Calculated properties

Q: What does r2SCAN give for an O atom (bonded to 1 Ga and 3 Zn at 1.85 to 2.07 Å) in amorphous GaZnO_x (Ga/Zn = 1/2) (pristine, quenched model 1) (remark: such values missed their lab check; a learned potential made the glass)?
A: The NQCC C_Q for ¹⁷O is -2.35 MHz and the η_Q is 0.31.

Q: What does BEEF-vdW on rescaled rev-vdW-DF2 geometries give for a single Mg-for-Cu substitution 3.5 Å under the terminating Al plane of θ-CuAl2(001) (remark: the same calculation in rev-vdW-DF2 missed its lab check on pure metals)?
A: The substitutional formation energy E_form (Mg supplied by solid magnesium, Cu removed to solid copper) is 1.62 eV.

Q: What does PBEsol on r²SCAN geometries give for slip by 1/2[1-10] on (111) in ZnS (F-43m) (in the shuffle set, under 3% tensile strain along the plane's normal, counting the work against that constant stress) (remark: not checked against measurements)?
A: The unstable SFE with out-of-plane relaxation only is 928 mJ/m².

Q: What does transition-state theory on optB88-vdW//r²SCAN+rVV10 give for the reaction SiH(NMe2)3 → SiH(NMe2)2* + NMe2* (SiH(NMe2)3 = tris(dimethylamino)silane) at a full inhibitor layer of butanethiol (bound by BuSH → C4H9* + S* + ½ H2; 2.7 per nm²) on bare W(110) (1.48 nm² cell, gas at 10 Pa) (remark: not checked against measurements; an unconfirmed saddle; the inhibitors move aside, over an unknown barrier; with estimated vibrations)?
A: The log10(k/s⁻¹) from the adsorbed state at 250 °C is -10.6.

Task: estimate the HSE06 result for Ni_{Hf} in monoclinic HfO2 (P2_1/c) (charge +1, spin 1/2, about C1 symmetry, nucleus: O with 1 Ni at 1.85 Å and 2 Hf at 2.10 to 2.14 Å, 2.55 Å from the atom with the most spin) (remark: a lower, rearranged state exists; the ground state is unsure).
Answer: ¹⁷O isotropic hyperfine coupling constant -8.36 MHz, ¹⁷O anisotropic HFCC A_aniso (A∥ = A_iso + 2A_aniso) -7.30 MHz, ¹⁷O quadrupolar coupling constant C_Q -8.35 MHz, quadrupolar asymmetry parameter η_Q 0.14, integrated spin magnetization in the atom's Voronoi volume 0.037 electrons and local s-channel spin population (PAW-sphere projection) 0.001 electrons

Task: estimate the PBE0-D3(BJ)//ωB97X-D3(BJ) result for the gas-phase dissociation CoCp → Co + Cp (remark: not checked against measurements).
Answer: energy required to break the bond at T = 0 K 2.83 eV

Task: estimate the LDA result for perovskite-type SrTiO3 ((110) film at +3% biaxial strain, space group Cc, pseudocubic axes a ≤ b, single domain at 0 K and fixed strain) (remark: the same calculation in r2SCAN+rVV10 missed its lab check; seems to include a switch that may be irreversible; the cell is polar, so this may be a frozen ferroelectric's response; omits the quantum motion that keeps real SrTiO3 non-polar).
Answer: out-of-plane differential permittivity averaged over fields from −1 to +1 MV/cm 221, change in out-of-plane polarization from 0 to 1 MV/cm 19.44 μC/cm² and energy-storage density W at 1 MV/cm normal to the film 3.58 J/cm³

Task: estimate the DD-RSH-CAM result for Li_{i} in B-Nb2O5 (remark: a lower state may be missing; this method missed its lab check on levels).
Answer: FWHM at 300 K of the luminescence from hole capture by a centre of charge 0 0.67 eV

Q: What does harmonic transition-state theory on RPBE//rev-vdW-DF2 give for the reaction CH3CHC(O)CHCCHCHCH* → CH3CHC(O)CHCCHCHC* + H* on Ru(0001)?
A: The log10(k_1/s⁻¹), forward step, T = 200 °C is 11.0, the log10(k_1/s⁻¹), forward step, T = 300 °C is 11.4, the log10(k_1/s⁻¹), forward step, T = 400 °C is 11.7 and the log10(k_rev/s⁻¹) at 300 °C, per site at unit coverages is 8.4.

Task: estimate the scalar-relativistic MP2 result for the isolated neutral Ga–Re diatomic system (spin-polarized (unrestricted), lowest state found) (remark: less sure, as one determinant describes the pair poorly; unlike r2SCAN's).
Answer: net unpaired electron count at an internuclear distance of 1.4 Å 2

Q: What does r²SCAN+rVV10 give for (010)-oriented β-Ga2O3 with a hydroxylated surface (5.8 terminal and 5.8 bridging OH/nm² before exchange) on which chlorine has displaced 5.8 OH/nm² (1.37 nm² surface cell) (remark: from a provisional projection)?
A: The ICOHP_avg,before of retained Ga–O back bonds for surface Ga that ends up bonded to 1 added Cl is -5.33 eV and the mean ICOHP per intact Ga–O back bond in the modified surface, surface Ga carrying 1 added Cl is -5.37 eV.

Q: What does r²SCAN ΔSCF on r²SCAN+rVV10 geometries give for a Cl atom (in Cl4Ta; bonded to Ta, and to Ru of the surface) of reacted TaCl5 (split into Cl4Ta (on Al and Ru) and Cl (on Al and Ru)) on pristine RuAl (110) facet (at a coverage of 1.00/nm²) (remark: not checked against measurements; other products may be lower)?
A: The shift in chlorine 2p3/2 binding energy, referred to the vacuum level by adding the adsorbate-free surface's work function, from the average for nonequivalent Ta-bonded Cl atoms in TaCl5 vapor is -2.43 eV, the initial-state part of the Cl 2p3/2 shift (relative to Cl bonded to Ta in gaseous TaCl5, the mean over its unlike such atoms, after adding the adsorbate-free surface's work function) is 0.00 eV and the final-state (screening) part of the Cl 2p3/2 shift (relative to Cl bonded to Ta in gaseous TaCl5, the mean over its unlike such atoms, after adding the adsorbate-free surface's work function) is -2.43 eV.

Task: estimate the LC-ωPBE-D3(BJ)/SMD//B3LYP-D4 result for the wet-etch step in which HF in water breaks the Si-O bond of the SiO2 cluster model Si(OH)3-OSi(OH)3 (3 additional explicit H₂O, etchant at 1 mol L⁻¹, associative reaction path) (remark: this method missed its lab check).
Answer: Gibbs energy of activation at 25 °C taken as the largest increase from the reactants or any preceding minimum 59.5 kJ mol⁻¹ and log10 k (Eyring, per bond, k in s⁻¹, 25 °C, 1 M etchant) 2.4

Q: What does RPA@PBEsol//r²SCAN+rVV10 give for SiMe3(OMe) adsorbed on α-cristobalite SiO2(101) with 4.9 single silanols per nm² (adsorbed without dissociation, 0.61/nm²) (remark: not checked against measurements)?
A: The adsorption energy E_ads (negative = exothermic) is -0.67 eV.

Q: What does LDA give for wurtzite GaN with Mg on 8.33% of the cation sites and Zr on 8.33% of the cation sites ((0001) film at +2% biaxial strain, one quasi-random Ga40Mg4Zr4N48 cell) (remark: not checked against measurements)?
A: The ε_⊥(0) relative to c at fixed strain is 10.99 and the static dielectric constant parallel to c at constant strain, ε_∥^S is 13.38.

Task: estimate the PBE0-D3(BJ)//ωB97X-D3(BJ) result for the gas-phase dissociative ionization e⁻ + 4-MeC6H4NH2 → C7H7 (SMILES Cc1cc[c]cc1) + NH2⁺ + 2 e⁻ (parent molecule: 4-methylaniline).
Answer: thermodynamic threshold energy at 0 K 15.51 eV